First-principles data

We ran r²SCAN on a CuInP2S6-type monolayer of CuInP2S6 (in a form with the mobile ion in the middle plane, moved towards the other metal, on the polar form's lattice) (remark: not checked against measurements) and found that its E − E_polar is 266.37 meV per 10-atom cell.